First-principles data

- Zr3Pd2NiAl3 in P-62m: r²SCAN density of states within about 0.4 eV of the Fermi level 0.483 states/eV per atom
- Ti4CuAg11 in Pm-3m: MACE-MPA-0 (machine-learned potential) volume 17.4 Å³/atom
- NbV4Mn5 in P4/mmm: PET-OMat-S (machine-learned potential) energy of formation -0.25 eV/atom
- NH4At(110) surface in P-43m, 9.2 Å thin film: HSE calculated smallest direct gap 3.159 eV
- BaScAuSe3 in P21/m: LAK calculated band gap 0.62 eV
- cubic BaF2: HISS calculated widest gap near the Fermi level 9.791 eV, calculated gap between filled and empty levels 9.791 eV; vs expt.: band gap = 10.5 eV
- Sr2H3B5O11 in C2, fluorine substituting for oxygen (FO) (site 6 of 6), substituted fraction x = 1/22: r2SCAN+rVV10 (remark: doubtful: the result may have an error that comes from the set-up or the analysis) largest spin moment on one atom 0.045 μB
- SrPd2As2P2 in Immm: GGA-PBEsol density of states within about 0.4 eV of the Fermi level 0.287 states/eV per atom, shear modulus (Hill average) 22.23 GPa, Young's modulus (Hill average) 61.64 GPa, highest zone-centre vibration of the computed cell 418.9 cm⁻¹, Poisson's ratio (Hill average) 0.386, longitudinal speed of sound in a polycrystal 4.532 km/s
- Sr2Bi2O5 in P21/m, germanium substituting for bismuth (GeBi) (site 2 of 2), substituted fraction x = 1/8: r2SCAN+D3(BJ)-ATM net spin moment of the cell 1 μB, largest spin moment on one atom 0.124 μB
- TaPd2 in Immm, tin substituting for palladium (SnPd), substituted fraction x = 1/18: TM (remark: doubtful: it includes the strain energy of another functional's geometry) substitution energy 0.18 eV
- Fr2NaAsBr6 in Fm-3m: r²SCAN hole mass (harmonic mean over directions) 1.833 m_e
- TaWMo2P4 in P3m1: HSE (remark: doubtful: it includes the strain energy of another functional's geometry) energy of formation -0.74 eV/atom